1. AgGaPdPt (space group I4/mmm, #139), +1% biaxial strain in the (001) plane: r2SCAN+D3(BJ)+SOC atomic volume 15.1 Å³/atom
2. Au₂Mn (space group C2/m, #12): DFT-r2SCAN electronic density of states near the Fermi level (within about 0.4 eV) 0.318 states/eV per atom, degree of spin polarisation around EF -11.71 %, ω_max(Γ) of the simulation cell 205.5 cm-1, max. atomic spin moment ms 4.212 Bohr magnetons; vs measured: Au2Mn (CaC2 type, I4/mmm): ordered moment 3 μB (for Mn)
3. Ba₂HfS₄ (space group I4/mmm, #139), -1.5% biaxial strain in the (001) plane: DFT (LDA) strain-induced change in total energy 6.188 meV/atom, average in-plane stress (tensile positive) -2.580 GPa
4. chalcostibite CuSbS2 (space group Pnma), +1% uniaxial strain along [001]: DFT-HSE06 calculated electronic band gap 1.61 eV; vs measured: unstrained CuSbS2 (Pnma): band gap 1.5 eV (approximate)